{"compound": "Zn2Ge2AsP3", "space_group": "C2", "system": "temperature: 300, grain: 50, mass of: As, mass: 31.0", "method": "Boltzmann equation in r²SCAN+rVV10, with As's mass set to 31", "average lattice thermal conductivity at room temperature for a grain size of 50 nm (BTE, r2SCAN, atomic mass of one element modified) [W/(m·K)]": 7.54}
{"compound": "ZnWN2", "space_group": "P63/mmc", "system": "temperature: 300, grain: 50, mass of: W, mass: 96.0", "method": "Boltzmann equation in r²SCAN, with W's mass set to 96", "average lattice thermal conductivity at room temperature for a grain size of 50 nm (BTE, r2SCAN, atomic mass of one element modified) [W/(m·K)]": 11.37}
{"compound": "CuCd2AlTe4", "space_group": "I-42m", "system": "temperature: 300, grain: 50, mass of: Cd, mass: 200.6", "method": "Boltzmann equation in r²SCAN+rVV10, with Cd's mass set to 200.6", "average lattice thermal conductivity at room temperature for a grain size of 50 nm (BTE, r2SCAN, atomic mass of one element modified) [W/(m·K)]": 1.41}
{"compound": "Ca(N3)2", "space_group": "Fddd", "system": "temperature: 300, grain: 50, mass of: Ca, mass: 87.6", "method": "Boltzmann equation in r²SCAN, with Ca's mass set to 87.6", "average lattice thermal conductivity at room temperature for a grain size of 50 nm (BTE, r2SCAN, atomic mass of one element modified) [W/(m·K)]": 1.72}